First-principles data

MoO3-II in P21/m / PET-OMAD-S (machine-learned potential) (remark: doubtful: it includes the strain energy of another functional's geometry) / ΔE relative to Cmcm: -9.05 meV/atom